First-principles data

monoclinic MgPb2SnSe2S2 in P2/m was studied in DFT (PBEsol), where its bulk modulus equals 59 GPa.